{"formula": "CrCo2In", "sg": "Fm-3m", "xc": "r²SCAN", "density of states within about 0.2 eV of the Fermi energy [states/eV per atom]": 0.956, "average Fermi velocity [10⁵ m/s]": 1.967, "spin polarisation in the vicinity of the Fermi level [%]": 18.58, "largest single-site spin moment (m_max) [Bohr magnetons]": 2.180}
{"formula": "tetragonal ZrMoN", "sg": "P4/nmm, no. 129", "case": "at a pressure of 4 GPa", "xc": "optB88-vdW", "density of states within about 0.2 eV of the Fermi energy [states/eV per atom]": 0.424}
{"formula": "FeGe2", "sg": "I4/mcm", "case": "-2.4% uniaxial strain along [001]", "xc": "GGA-PBEsol", "density of states within about 0.2 eV of the Fermi energy [states/eV per atom]": 0.447, "spin polarisation in the vicinity of the Fermi level [%]": -25.21, "largest single-site spin moment (m_max) [Bohr magnetons]": 1.211, "strain energy per atom [meV/atom]": 6.935, "tension-positive uniaxial stress [GPa]": -6.970, "measured": "unstrained FeGe2 (I4/mcm): ordered moment = 1 μB (for Fe, 4.2 K, approximate)"}
{"formula": "hexagonal Pd6Ge2Si", "sg": "P-62m, no. 189", "xc": "GGA-PBEsol", "density of states within about 0.2 eV of the Fermi energy [states/eV per atom]": 0.227, "Hill-averaged shear modulus GH [GPa]": 54.73, "polycrystalline Young's modulus (Hill) [GPa]": 149.7, "C11 [GPa]": 259.8, "C12 [GPa]": 163.0, "C13 [GPa]": 167.2}